DFT results

We ran r2SCAN with HSE06 band edges on Ru on Ti's site in rhombohedral BaTiO3 (R3m) (in the growth that favours it most, with chemical potentials relative to the elements of -1.97 eV for Ru and -8.74 eV for Ti) (remark: not checked against measurements) and found that its ΔEf(q = -2) with the Fermi energy at the VBM is 5.26 eV and its formation energy with the Fermi level at midgap is -0.12 eV.
We ran ωB97M(2) with measured sublimation enthalpies and rev-vdW-DF2's formation energy of the solid on the reaction 2 Co(iPr-amd)2(g) + 11 Al(CH3)3(g) + 19/2 H2(g) → Co2Al9(s) + 2 AlH2(iPr-amd)(g) + 6 CH3CHCH2(g) + 4 HCN(g) + 27 CH4(g) (iPr-amd: N,N'-diisopropylacetamidinate) (remark: the same calculation in ωB97M-V missed its lab check) and found that its ΔH_rxn(298 K) is -11.73 eV.
We ran rev-vdW-DF2 on O at a subsurface interstitial position under TiN(100) (the most weakly bound atom of an adsorbed layer of 5.6 O atoms/nm² (4 per cell), with the others left on the surface, most stable site 2.15 to 4.3 Å deep) (remark: this method missed its lab check on pure metals; metastable, as a structure with a displaced host atom lies over 1 eV lower; reference state: metastable, as a structure with a displaced host atom lies lower) and found that its relative energy vs. surface O is 3.36 eV.
We ran optB88-vdW//rev-vdW-DF2 on Pt(111) with adsorbed CCHCH2CHC (remark: the same calculation in rev-vdW-DF2 missed its lab check) and found that its ΔE_form (ref. CH4(g) and H2(g)) is 4.58 eV.
We ran HSE on interstitial H near the interface of Si2N2O on Si(001) (1.3 Å into the Si from interface 2, bonded to 2 Si at charge +1, bonded to 1 Si at charge -1) (remark: one site in one model; a metastable level; this method missed its lab check) and found that its defect level (+1/0) above EV of silicon is 0.86 eV, its thermodynamic transition level (+1/0), energy below the conduction band minimum of Si is 0.26 eV, its thermodynamic transition level ε(+1/0) relative to the valence band maximum of amorphous Si2N2O is 2.65 eV, its energy from the +1/0 transition level up to the amorphous Si2N2O CBM is 2.36 eV, its defect level (0/-1) above EV of silicon is 0.57 eV and its thermodynamic transition level (0/-1), energy below the conduction band minimum of Si is 0.56 eV.
We ran rev-vdW-DF2 on SiHCl3* → SiCl3* + H* on Br-precovered, Si-terminated NbSi2(10-12) (6.5 Br/nm²) (1.53 nm² cell) (remark: the barrier may be too high, as the path starts above the reactants' lowest state; the surface itself rearranges; the layer rearranges into a higher form than its reference, and a lower one may exist) and found that its stretched Si-H bond length in the TS geometry (bond breaking) is 1.64 Å, its absolute value of the transition-state imaginary frequency, frozen slab is 116 1/cm, its Q_ads^TS (Bader, net) is -0.23 e and its zero-point energy contribution to the forward activation barrier is -0.06 eV.
We ran HSE on O on N's site with added H near the interface of Si3N4 on the polar faces of GaN (6.0 Å into the GaN from interface 2, the N face, (000-1), of GaN against Si3N4) (remark: one site in one model; not checked against measurements) and found that its EB for H relative to H_i 4.9 Å into GaN (EF at GaN VBM, EB > 0 bound) is -0.33 eV, its binding energy (positive if bound) relative to interstitial H 4.9 Å into the GaN, Fermi level at mid-gap of GaN is -0.33 eV and its binding energy (positive if bound) relative to interstitial H 4.9 Å into the GaN, Fermi level at the CBM of GaN is 0.83 eV.
We ran r2SCAN+rVV10 on a parallel bilayer of GaSe-type AlSe on PtSe2 in AbC CaaC stacking (sites lettered from the bottom, anions in capitals, strained to a common lattice) (remark: not checked against measurements) and found that its energy relative to AbC AbbA stacking is 68.09 meV per unit cell, its interlayer gap Δz between the interfacial atomic planes is 3.902 Å and its potential step (top vacuum minus bottom vacuum) is 89.1 mV.
When an O atom (bonded to 2 In and 1 Ga; 3.40 Å from the defect) at an O vacancy (charge +2; the missing O was bonded to 1 In and 2 Ga; nearest metals Ga at 1.8 Å, In at 1.9 Å, Ga at 2.9 Å, Ga at 3.2 Å and In at 3.7 Å) in amorphous ternary oxide containing indium and gallium in a mole ratio of 1 to 1 is calculated with LAK on r2SCAN geometries (remark: such values missed their lab check; a learned potential made the glass), the ¹⁷O C_Q is 4.47 MHz.
When Mo-site Y in dimolybdenum carbide (Mo2C) (No. 60) (rich limits set by the pure elements or spontaneous vacancies, ignoring other compounds) is calculated with r²SCAN (remark: not checked against measurements), the Y impurity formation energy in the Mo-rich limit, referenced to bulk Y is 0.53 eV and the Y impurity formation energy in the C-rich limit, referenced to bulk Y is 0.28 eV.
We ran DD-r2SCAN on Zr-site Ir in monoclinic zirconium dioxide (No. 14) (net spin 1 μB at charge 0 and 0 μB at charge -1) (remark: the host also self-traps holes; such barriers missed their lab check, and real ones can be far lower) and found that its Marcus activation energy for hole capture by the defect in charge state -1 is 1.36 eV.
We ran harmonic transition-state theory on rev-vdW-DF2 on Al(C2H5)2–aminoalkoxide bond scission, Al(C2H5)2(dmap)* → Al(C2H5)2* + dmap*, on the aluminum-terminated Ni2Al3(10-11) surface (dmap: 1-dimethylamino-2-propoxide) (remark: this method missed its lab check on barriers) and found that its decadic logarithm of the forward rate coefficient in s⁻¹ at 200 °C is 8.1, its decadic logarithm of the forward rate coefficient in s⁻¹ at 300 °C is 9.1, its decadic logarithm of the forward rate coefficient in s⁻¹ at 400 °C is 9.7, its log10 of the reverse rate constant in s⁻¹ at 300 °C, per site at unit coverages is 7.4 and its log10 of the fraction of gas-phase collisions with the surface that lead to reaction at 300 °C is 0.0.
We ran r2SCAN + T-matrix and Boltzmann transport on Au on C's site in 3C-SiC (F-43m) (charge +2, 1 unpaired electron, no free-carrier scattering) (remark: this method missed its lab check on dopants that give free carriers; the defect's scattering is probably a little low; leaves out scattering by the defect's spin or reorientation; may not be converged in the phonon mesh; rough, as it's largely extrapolated to long waves; rough, as its electronic state depends on the k-points; its structure depends on the supercell's size) and found that its lattice part of the thermal conductivity at room temperature with 1 × 10²¹ defects per cm³ is 29.6 W/m·K.
When interstitial Cu adjacent to O-site S in monoclinic hafnia (in its lowest form at each charge) is calculated with HSE (remark: not checked against measurements), the charge-state +1 relaxation volume, Fermi level pinned to the valence band edge is 8.7 Å^3, the charge-state +1 relaxation volume, Fermi level pinned to the conduction band edge is 8.7 Å^3, the formation energy shift per percent of tensile biaxial (001) strain, q = +1, at EF = EV is -342 meV/% and the strain coefficient of the formation energy for uniaxial stress along [100], tension positive, charge state q = +1, EF = VBM is -10 meV/%.
We ran r²SCAN on Bi migration by the vacancy mechanism in Ti2AlN (P63/mmc) (on Al's site, paired with a vacancy of Al) and found that its local magnetic moment on Bi in the transition state is 0 μB, its saddle-point relaxation volume is 7.6 Å^3, its d_min(Bi-Ti) at the TS is 2.85 Å and its d_min(Bi-Al) at the TS is 2.86 Å.
We ran r²SCAN on Ge substituting for Ga at the As core of the Lomer edge dislocation in gallium(III) arsenide (GaAs) (No. 216) (Burgers vector 1/2⟨110⟩, line along ⟨110⟩, glide plane (001), core structure: 5/7 ring, one defect per 16.0 Å of line) (remark: the crystal between the cell's cores is strongly sheared) and found that its Ge nearest-neighbour distance at the dislocation core (q = +1) is 2.38 Å, its q_Löwdin(Ge) at the dislocation core, defect charge q = +1 is 0.27 e, its distance of the lowest-energy site from the dislocation core centre, charge state +1 is 5.6 Å and its excess Voronoi volume of its most stable site in the clean dislocation core, for charge state +1 is -8.6 %.
When an O atom (bonded to 3 Ga; 3.17 Å from the defect) (the higher in coupling of 2 such) at an O vacancy (charge +2; the missing O was bonded to 3 Ga; nearest metals Ga at 1.9 Å, Ga at 2.8 Å, Ga at 2.9 Å, Ga at 3.1 Å and Ga at 3.6 Å) in amorphous ternary oxide containing gallium and zinc in a mole ratio of 5 to 1 is calculated with LAK on r2SCAN geometries (remark: such values missed their lab check; a learned potential made the glass; includes a lasting rearrangement of the glass), the ¹⁷O C_Q is 6.04 MHz.
We ran HSE on Mg on Al's site next to interstitial H in rhombohedral LaAlO3 (R-3c) (in its lowest form at each charge) (remark: rough, as the host's stress is far from linear; not checked against measurements) and found that its ΔEf (q = -2, EF = E_VBM) at a hydrostatic volume change ΔV/V0 = -1.5% is 285 meV, its ΔEf (q = -2, EF = E_VBM) at a hydrostatic volume change ΔV/V0 = +1.5% is -285 meV, its E_form(ε_biax = +2%) − E_form(ε_biax = 0), (001) plane, q = -2, EF = EV is -781 meV and its change in defect formation energy at -1% strain under uniaxial stress along [100] for charge state -2, most favorable orientation, Fermi level at the VBM is -167 meV.
We ran r2SCAN-D4/SMD//B3LYP-D4 on the aqueous cleavage of the Zn-O bond of Zn(OH)(H2O)2-OSn(OH)3 (a cluster model of an oxide of In, Ga, Zn or Sn, such as IGZO or ITO) by H2O2 (keeping its O-O bond) (3 further explicit waters, etchant at 1 mol/L, a path on which the metal first binds the new group) (remark: this method missed its lab check; the change with temperature is unreliable; the metal has fewer neighbors than in many solids, so may react far more easily than its film; the metal may hold too few waters; ωB97M-V's barriers on metals are below measured ones; forms with a further bridge, which can be much lower, were left out) and found that its log10 of the reaction rate per bond in 1/s from the Eyring equation at 80 °C with 1 M etchant is 7.5.
We ran r²SCAN on an O atom (neighbours Ga at 1.84 Å (which has 4 O), Zn at 1.95 Å (4 O), Zn at 1.98 Å (5 O), Zn at 2.29 Å (4 O); 3.01 Å from the defect) at interstitial H (charge -1; as H on metal; nearest metals Zn at 1.6 Å, Zn at 1.7 Å, In at 2.9 Å, In at 2.9 Å and Zn at 3.0 Å) in amorphous In-Ga-Zn oxide (In:Ga:Zn = 1:1:4) (remark: such values missed their lab check; a learned potential made the glass; usually not the lowest form at this charge) and found that its ¹⁷O C_Q is -2.99 MHz and its quadrupolar asymmetry parameter ηQ is 0.57.
We ran r2SCAN on r2SCAN+rVV10 geometries on a C atom (bonded to H and 2 C, and to 3 W of the surface) of intact adsorbed tricarbonyl(1,3-cyclohexadiene)ruthenium on clean W(110) surface (coverage 0.88 per nm²) (remark: partly dissociated, with a bond stretched by over 18%) and found that its ground-state Bader charge of C is -0.47 e, its C Bader charge (core-hole state, incl. hole charge) is -1.19 e and its change in adsorbate Bader electron population from the ground state to the core-hole state (overestimates electron transfer) is 0.81.
When an O atom (bonded to 1 In, 1 Ga and 1 Zn; 3.25 Å from the defect) at an O vacancy holding one H (charge +1; as H on metal; the missing O was bonded to 2 In, 1 Ga and 1 Zn; nearest metals Ga at 1.6 Å, Zn at 2.1 Å, In at 2.4 Å, In at 2.5 Å and Ga at 3.2 Å) in amorphous In-Ga-Zn-O (In:Ga:Zn = 4:1:1) is calculated with LAK on r2SCAN geometries (remark: such values missed their lab check; a learned potential made the glass), the ¹⁷O C_Q is 4.85 MHz.
We ran r2SCAN+rVV10 on a wurtzite-type AlN(0001) capacitor with O-terminated RuO2(101) electrodes at zero bias (8 cation planes thick, rutile RuO2 strained to fit the film, single domain, polarized from bottom to top, with one N moved from the film's outermost layer into the electrode at the top interface, one per 50 Å², neutral cell, planes counted from the interface that the polarization points away from) (remark: not checked against measurements; an electrode reconstructed) and found that its out-of-plane polar displacement of cations relative to anions in cation layer 1 is 1.12 Å, its out-of-plane polar displacement of cations relative to anions in cation layer 2 is 0.55 Å, its out-of-plane polar displacement of cations relative to anions in cation layer 3 is 0.56 Å, its out-of-plane polar displacement of cations relative to anions in cation layer 4 is 0.56 Å, its out-of-plane polar displacement of cations relative to anions in cation layer 5 is 0.56 Å and its out-of-plane polar displacement of cations relative to anions in cation layer 6 is 0.56 Å.
When the reaction Co(tmeda)Cl* + Al(CH3)3Cl* → Co(tmeda)(CH3)Cl* + Al(CH3)2Cl* on Co(0001) (tmeda: tetramethylethylenediamine) is calculated with optB88-vdW//rev-vdW-DF2 (remark: the same calculation in rev-vdW-DF2 missed its lab check; a pose with a barely broken bond is lower; a bond is so stretched that an adsorbate may be little more than its pieces; the barrier may be far too high, as the path may not begin at the reactant's lowest pose; the path's real top is probably higher; only an estimate, as no saddle converged; a reactant or product has no intact minimum), the activation energy relative to the separately adsorbed reactants is 1.09 eV.